Computed values

## HfW3Se5Te3 (P3m1)
LDA results
density of states within about 0.4 eV of the Fermi level: 0.442 states/eV per atom

## orthorhombic Y9ZnGa2 (Cmmm)
optPBE-vdW results
density of states within about 0.4 eV of the Fermi level: 1.191 states/eV per atom

## SiCP2 (P21)
MGGAC results
density of states within about 0.4 eV of the Fermi level: 0.201 states/eV per atom

## orthorhombic W3MoSi8 (Cmmm)
LDA results
density of states within about 0.4 eV of the Fermi level: 0.130 states/eV per atom